Computed values

formula & space group & case & method & remark & result & experiment \\
\hline
pyrochlore In$_2$Ru$_2$O$_7$(111) & - & - & DFT-r2SCAN & may be polar & surface energy σ 1.27 J/m^2 & - \\
Mo$_{16}$FeNi$_{31}$ & No. 42 & no spin & DFT-r2SCAN & - & ΔH$_f$ -0.02 eV/atom & - \\
OsZn$_{16}$Sn$_{15}$Sb$_{16}$P$_{16}$ & No. 1 & - & r²SCAN+rVV10 & - & net magnetization 0.00 μB/atom & - \\
Zr26SnO54 & R-3m & - & DFT-r2SCAN & - & ΔH$_f$ -3.62 eV/atom & - \\
TiPd$_2$(103) & No. 139 & - & DFT-PBEsol & - & workfunction 4.49 eV & - \\
Li & Fm-3m & (111) surface & DFT-r2SCAN & - & workfunction 3.25 eV & Li (phase not stated): work function = 2.9 eV (relatively uncertain value, field emission) \\
ordered Mg$_{0.5}$Zn$_{0.5}$S(112) & No. 115 & - & RPBE & - & E$_{ads}$(H) from RPBE 1.79 eV & - \\
YZr$_3$N$_4$(01$\bar{1}$8) & No. 166 & - & RPBE & - & E$_{ads}$(H) from RPBE -0.21 eV; E$_{ads}$(N) from RPBE 0.60 eV; DFT-RPBE ΔΔE_ads(H − N) -0.81 eV & - \\
Ca$_2$PtN$_2$ & No. 12 & neutral N-site vacancy (V$_\text{N}$), N-rich & r²SCAN+rVV10 & - & ΔE$_f$ 1.90 eV & - \\
Ba$_5$OS$_4$ & No. 79 & - & r²SCAN+rVV10 & - & bulk modulus 45 GPa & - \\
Dy$_4$As$_3$S(001) & No. 139 & - & DFT-r2SCAN & - & surface energy σ 0.77 J/m^2 & - \\
antiperovskite Sr$_3$SnO & - & - & DFT-r2SCAN & - & bulk modulus 49 GPa & - \\
osmium(IV) sulfide(100) & No. 58 & - & DFT-r2SCAN & - & surface energy σ 1.66 J/m^2 & - \\
Pb$_2$Te$_3$ & No. 15 & - & r²SCAN+rVV10 & - & average volume per atom 34.0 Å³/atom & - \\
rutile-type ruthenia(110) & - & - & RPBE & - & E$_{ads}$(H) from RPBE -1.01 eV; E$_{ads}$(S) from RPBE 0.54 eV; DFT-RPBE ΔΔE_ads(H − S) -1.55 eV & - \\
ZnInAsTe & No. 31 & - & DFT-HSE06 & - & calculated E$_g$ (direct) 1.16 eV; calculated electronic band gap E$_g$ with SOC included 0.96 eV & - \\